First-principles data

crystal  space group  system  theory  result
In₄P₃As  Pmm2, #25  -  WC  calculated band gap 0.37 eV
MnFeGe₄  I422, #97  +2% equibiaxial strain in (100), other strain components zero  PBE  net moment 0.50 μB per atom
Ge₄Si₅C₃  P3m1, #156  at 6 GPa  r²SCAN+D3(BJ)  volume 15.9 Å³ per atom
IrO2  -  sheet  r²SCAN+rVV10  energy of formation -0.59 eV per atom